BiGdO<sub>4</sub> in C2/c, no. 15
functional: r2SCAN
mean spins with what they induce (Gd): 7 μB

Co<sub>2</sub>Fr<sub>3</sub>Br<sub>8</sub> in R-3m, no. 166
functional: r2SCAN
mean spins with what they induce (Co): 3.49 μB

C<sub>12</sub>H<sub>9</sub>ClMnN<sub>8</sub> in P-1, no. 2
functional: r2SCAN
mean spins with what they induce (Mn): 4.95 μB

AlPdLiF<sub>6</sub> in P-31c, no. 163
functional: r2SCAN
mean spins with what they induce (Pd): 2 μB

Pa<sub>2</sub>CoBiO<sub>8</sub> in I-4, no. 82
functional: r²SCAN+U
mean spins with what they induce (Co): 4 μB

MnBa<sub>2</sub>Te<sub>2</sub>F<sub>2</sub> in P-4m2, no. 115
functional: r2SCAN
mean spins with what they induce (Mn): 4.86 μB

Mo<sub>2</sub>Nd<sub>2</sub>O<sub>7</sub> in I4<sub>1</sub>/a, no. 88
functional: r²SCAN+U
mean spins with what they induce (Mo): 2 μB

Rb3NaSc2Cl9 in P-3m1
functional: r2SCAN
mean spins with what they induce (Sc): 0.50 μB